Computed values

Calculations on the reaction O-GeMe3* + H → O-GeMe2* + CH4 (ligand's removal by a hydrogen atom; following O-H* + GeMe4 → O-GeMe3* + CH4; the grafted Ge is bonded to one O of the surface) on α-cristobalite SiO2(101) with 4.9 single silanols per nm² (1.63 nm² cell) with HSE06-D3(BJ)//r2SCAN+rVV10 with a ωB97M-V cluster correction (remark: not checked against measurements) yield a barrier height ΔE‡ referenced to the adsorbed reactant state of 0.83 eV, an energy of the activated complex with the isolated reactants taken as zero of 0.85 eV, a backward activation energy from the adsorbed product complex of 2.14 eV and a maximum rise in energy from any state to a later one on the full reaction and desorption profile of 0.85 eV.

Calculations on the etch step (*Ge)3GeF + HCl(g) → (*Ge)2GeClF + *GeH (HCl breaking the Ge-Ge back bond) on Ge(111) capped by a monolayer of F, one on each topmost Ge (1.25 nm² cell) with r2SCAN+rVV10 (remark: this method missed its lab check on barriers) yield an intrinsic barrier from the adsorbed state of 1.50 eV, a relative energy of the transition state, with the separated reactants as zero of 1.33 eV, an Eb,rev of 1.13 eV and an overall barrier (largest rise from any state to a later one) of 1.50 eV.